Computed values

When ordered Na<sub>0.5</sub>Li<sub>0.5</sub>O (P6<sub>3</sub>/mmc, No. 194) is calculated with r²SCAN, the electron mass (in the ab plane) is 0.91 m_e and the electron mass (along c) is 0.37 m_e.